formula; space group; case; method; VBM depth below vacuum [eV]
(10-10)-oriented F14Sr4Zn3 surface; No. 189; F-terminated, with SrF beneath, from the bulk band edges; r²SCAN; 8.12
(001)-oriented CuS3Ta surface; No. 62; terminated by 2 S, with Ta beneath, from the bulk band edges; HSE06; 6.20